1. Ni₄SiB (P4/nbm), (112) facet, no spin: r2SCAN surface energy 2.10 J/m²
2. TaVO₄ (Cmmm): r2SCAN+U magnetic moment 0.00 μB per atom